According to DFT-r2SCAN, titanium-vacancy-assisted migration of titanium-site bismuth in tetragonal Ti2CN [I41/amd] (an ordered alloy) has a Bader charge on Bi in the most stable configuration of 1.59 e, a local magnetic moment on Bi in the most stable configuration of 0 Bohr magnetons, a ΔV_rel (ground state) of 11.0 Å³, a closest Bi-C contact in the lowest-energy structure of 2.18 Å and a closest Bi-N contact in the lowest-energy structure of 2.28 Å.
At the DFT-r2SCAN level, vacancy-mediated migration of bismuth in cubic titanium(IV) carbide [Fm-3m] (on C's site, paired with a vacancy of C) shows a net Bader charge of the Bi atom in the transition state of -0.64 e, a magnetic moment of Bi at the transition state of 0 Bohr magnetons, a V_rel (saddle point) of 29.2 Å³, a d_min(Bi-Ti) at the TS of 2.44 Å and a d_min(Bi-C) at the TS of 3.02 Å.
At the DFT-r2SCAN level, interstitially incorporated Bi in amorphous Ta4N5 (relaxed from the largest voids, mean over sites) (remark: a learned potential made the glass) shows a QB(Bi), relaxed site of -0.29 e, a Bi Bader volume at the local minimum of 25.9 Å³, a magnetic moment on Bi at its relaxed site of 0 Bohr magnetons and a nearest-neighbour distance from Bi at its equilibrium position of 2.68 Å.
At the DFT-r2SCAN level, vacancy-mediated migration of bismuth in cubic nickel monoaluminide [Pm-3m] (on Al's site, paired with a vacancy of Al) shows a net Bader charge of the Bi atom in the transition state of -0.08 e, a magnetic moment of Bi at the transition state of 0 Bohr magnetons, a V_rel (saddle point) of 12.2 Å³, a d_min(Bi-Ni) at the TS of 2.56 Å and a d_min(Bi-Al) at the TS of 2.93 Å.
At the DFT-r2SCAN level, vacancy-mediated migration of bismuth in cubic zirconium(IV) carbide [Fm-3m] (on Zr's site, paired with a vacancy of Zr) shows a Bader charge on Bi in the most stable configuration of 0.58 e, a local magnetic moment on Bi in the most stable configuration of 0 Bohr magnetons, a ΔV_rel (ground state) of 1.3 Å³ and a closest Bi-C contact in the lowest-energy structure of 2.49 Å.